Computed values

[ωB97M-V//ωB97X-D3(BJ)] the gas-phase dissociative ionization e⁻ + Ge(O)H2 → GeH2⁺ (as loosely held pieces) + O + 2 e⁻ (remark: not checked against measurements; unsure, as CCSD(T) disagrees): thermochemical threshold E_th(0 K) = 13.14 eV
[HSE06 hybrid DFT] unsaturated Si bond (backing atoms Ge, Ge, O) in the vicinity of the boundary between HfO₂/SiO₂ and Si₀.₇₅Ge₀.₂₅(001) constrained to the Si in-plane lattice parameter, 0.4 Å into the Si0.75Ge0.25 from interface 4, the lower (001) face of Si0.75Ge0.25 against SiO2, total charge 0, reaction: Si• + H2O → Si-OH + H (remark: one path at one site in one model; the molecule starts bonded to another atom; the released atom ends up bonded, not free; more than one step, with one saddle converged; not checked against measurements): E_a (forward) = 1.82 eV
[DFT-LDA] a (100) superlattice of rutile TiO2 and SnO2, 2 and 2 cation planes in turn, stress-free, space group Pc, the ideal rutile cell's axes, single domain at 0 K and fixed strain (remark: the same calculation in r2SCAN+rVV10 missed its lab check; the cell is polar, so this may be a frozen ferroelectric's response; undoped rutile TiO2 comes out much too soft): k value normal to the layers between fields of ±1 MV/cm = 21.2, induced dipole moment per unit volume perpendicular to the layers at 1 MV/cm = 1.79 μC cm⁻², stored energy density ∫E dP from 0 to 1 MV/cm normal to the layers = 0.90 J/cm³
[RPBE//rev-vdW-DF2] the reaction Si(CH3)(OH)* → CH3* + SiOH* on Mo(110): barrier height from the adsorbed reactant to the transition state = 0.55 eV
[TASK on r²SCAN geometries] 3C polytype of SiC (F-43m) in which nitrogen substitutes for 0.926% of the carbon atoms (4.5×10²⁰ dopants per cm³), periodic array of neutral dopants, at the undoped r2SCAN lattice, no spin-orbit coupling (remark: not checked against measurements): band velocity at E_F normalised to the undoped value after correction for band folding by the dopant array = 1, fraction of spectral weight remaining in the unfolded band at the Fermi surface (FS) = 96 %, nitrogen admixture in the band at the Fermi energy = 0.9 %, Fermi-surface band character from the original atom on the dopant site, before substitution = 0.3 %
[r²SCAN+rVV10] Be-substituted rocksalt MgO (8 Be_Mg per 16-f.u. cell), one quasi-random cell, stress-free, space group P1 (remark: not checked against measurements; the rock-salt cell is probably only metastable): effective coordination number of Mg = 5.4, maximum deviation of magnesium from its ideal crystallographic position = 0.48 angstrom, maximum deviation of oxygen from its ideal crystallographic position = 0.64 angstrom
[r²SCAN ΔSCF on HSE06 geometries] atomistic model 4 of SiO₂ on the (001) surface of silicon, O atom (bonded to 2 Si at 1.57 to 1.74 Å with an angle of 154°; 3.5 Å from the defect's centre; 4.7 Å into the amorphous SiO2 from the interface) at an O dangling bond (backed by one Si) (charge -1; 3.1 Å into the amorphous SiO2 from the interface) in a stack (remark: atoms' shifts narrowly missed their lab check; one small model of the interface): oxygen 1s binding energy minus its average over the interior of the amorphous SiO₂ lacking the defect = -2.46 eV
[r²SCAN ΔSCF on r²SCAN+rVV10 geometries] non-crystalline SiO₂ carrying 4.1 OH per nm² of surface, surface O atom (bonded to H and Si, and to Ta of the adsorbate; donating an H bond to O; 0.1 Å below the adsorbate-free surface's top heavy atom) beside intact adsorbed TaF5, coverage 0.69 per nm² (remark: its lab check passed, but had no case like this; one small patch, and a learned potential made the glass; the surface is metastable, as it has a lower form): binding energy E_b of the oxygen 1s level with respect to the vacuum level of the surface without adsorbates (calibrated to one measured line) = 539.19 eV, O 1s CLS relative to the substrate component = 0.98 eV, O 1s BE shift from the substrate line (initial-state part only) = 0.83 eV, final-state contribution to the O 1s core-level shift relative to the substrate peak = 0.15 eV
[DFT-LDA] antipolar orthorhombic Pbca Hf₀.₅Zr₀.₅O₂ with a manganese cation fraction of 9.38% and a compensating oxygen-vacancy concentration of 4.69% of O sites, stress-free, one quasi-random Zr15Hf14Mn3O61 cell (remark: not checked against measurements): shortest pseudocubic lattice parameter = 4.984 angstrom, b_pc (a_pc ≤ b_pc ≤ c_pc) = 5.039 angstrom, longest pseudocubic lattice constant = 5.137 angstrom
[rev-vdW-DF2] hydroxylated α-Al2O3(0001), with 15.3 bridging OH per nm², band of the symmetric Si-Cl stretch of Cl bonded to Si (mixed with the motion of the slab's own bonds; skeletal bend at Si bonded to three Cl and O; one mode per cell) at the reacting site after the step O-H* + SiCl4 → O-SiCl3* + HCl, 1.4 nm² cell (remark: such values missed their lab check in r2SCAN+rVV10; the product may have lower forms; less sure, as it couples to atoms that were held): harmonic frequency = 423 cm^-1
[ωB97X-D3(BJ)] gaseous AlH2(dmap), dmap: 1-dimethylamino-2-propoxide: total dipole moment = 5.58 D
[TASK on r²SCAN geometries] Ga-doped SiGe (F-43m, 6.25% of Ge sites substituted, 1.5×10²¹ cm⁻³), ordered alloy, periodic array of neutral dopants, at the undoped r2SCAN lattice, no spin-orbit coupling (remark: not checked against measurements): hole–dopant scattering potential (rms matrix element × cell volume) for states 0.80 Å⁻¹ apart and 0.36 eV from the band edge = 90 eV Å³